We ran r²SCAN-D4/SMD//B3LYP-D4 with no outer waters on the aqueous half-reaction [SnF2(OH)2(H2O)2] + 2 H⁺ + 2 e⁻ ⇌ [SnF2(H2O)] + 3 H2O (remark: the same calculation in ωB97M-V/SMD missed its lab check; the method's mean absolute error on like measurements is 0.26 V) and found that its standard reduction potential vs SHE is 0.28 V.
When rhombohedral rhodium telluride (Rh₃Te₈) in R-3 (cell and coordinates from the r²SCAN meta-GGA) is calculated with r²SCAN + Boltzmann transport with a constant mean free path (remark: this method missed its lab check; without dispersion, so weakly bound layers or chains may lie too far apart; so anisotropic that a polycrystal's value can lie far from the mean), the apparent carrier density from the size of the mean Hall coefficient at 295 K is 0.358 ×10²² cm⁻³ and the Hall mobility at 295 K per nm of mean free path is 4.48 cm²/(V s).
When splitting of chemisorbed SiHBr₂ into adsorbed SiHBr and a bromine adatom on Si-terminated WSi₂(112) with the tetragonal structure is calculated with harmonic transition-state theory on rev-vdW-DF2 (remark: this method missed its lab check on barriers; the surface itself rearranges; no saddle, as the path falls straight to the products), the log10 of the backward rate constant in s⁻¹ (300 °C, per site at unit coverages) is 8.7.
We ran rev-vdW-DF2 on NiCp adsorbed on Al/Ni-terminated NiAl(110) precovered with 12.2 Al per nm² (1.64 nm² cell) and found that its shortest bond from adsorbate Ni to surface Al is 2.36 Å, its shortest bond from adsorbate Ni to surface Ni is 2.77 Å, its shortest bond from adsorbate C to surface Al is 2.12 Å, its longest C-C bond length within the adsorbate is 1.48 Å and its longest Ni-C bond length within the adsorbate is 2.25 Å.
We ran LAK on r²SCAN geometries on c-Ge (Fd-3m) at a substitutional P doping level of 6.8×10²⁰ cm⁻³ (atomic fraction 1.56%) (periodic dopants in the neutral charge state, undoped r2SCAN lattice vectors, spin-orbit effects omitted, bottom of the conduction band taken at L) (remark: the same calculation in HSE06 missed its lab check) and found that its calculated change in the band gap (undoped host with as many electrons in jellium) is -0.007 eV.
We ran r²SCAN+rVV10//rev-vdW-DF2 on dissociation of adsorbed cyclo[C(C(CH₂)₂)CH(O)CHC(C)CHCH] into cyclo[C(C(CH)(CH₂))CH(O)CHC(C)CHCH]* and H* on Ru(0001) (remark: not checked against measurements) and found that its reaction energy (each species adsorbed separately) is 0.24 eV.
When the surface monovacancy on fcc Al(331) (extended 135-site supercell, bulk-truncated surface) is calculated with PBEsol (remark: not checked against measurements), the formation energy (against the bulk) is 0.13 eV.
We ran r²SCAN on r²SCAN+rVV10 geometries on an N atom (bonded to 2 C and Cu; one of 4 alike) of gaseous (N,N'-diisopropylacetamidinato)copper dimer ([Cu(iPr-amd)]2) (molecule in isolation) and found that its Bader charge of N (ground state) is -1.28 e and its Bader charge of N (with the core hole, counting its charge) is -1.19 e.